[DD-PBE0 on HSE06 geometries] cubic Y2O3 in Ia-3, vacancy of O next to a vacancy of Y, charge 0, spin 1/2, on the Y site with 6 O at a mean 2.28 Å, about C1 symmetry, nucleus: Y with 6 O at 2.21 to 2.36 Å, 2.34 Å from the atom with the most spin (remark: this charge is never the stable one; the isotropic part lacks core polarization): isotropic part of the ⁸⁹Y hyperfine tensor = 6.25 MHz, anisotropic ⁸⁹Y hyperfine parameter b (A∥ = a + 2b) = 0.18 MHz
[DD-PBE0 on HSE06 geometries] hafnium zirconate in Pc, No. 7, complex of an Y dopant on a Zr site and an Y dopant on a Zr site, polar orthorhombic phase, Hf and Zr in alternate (001) planes, charge -1, spin 1/2, about C1 symmetry, nucleus: Y with 7 O at 2.16 to 2.35 Å, part of the defect, 4.43 Å from the atom with the most spin (remark: this charge is never the stable one; the isotropic part lacks core polarization): isotropic part of the ⁸⁹Y hyperfine tensor = -0.47 MHz, anisotropic ⁸⁹Y hyperfine parameter b (A∥ = a + 2b) = -0.15 MHz